Simulation summary

C2HgN2S2 [C2/m] by HSE06+D3 → min. Hg–1NN distance 2.412 Å, maximum first-shell Hg–neighbour separation r_max 2.785 Å